DFT results

We ran r2SCAN meta-GGA on PbAl2O4 (space group Ama2) and found that its largest squared electromechanical coupling factor for thickness-shear vibration is 15.8 %, its maximum clamped-film piezoelectric constant e31,f is 0.98 C m⁻² and its largest piezoelectric energy harvesting (PEH) figure of merit is 9.2 GPa.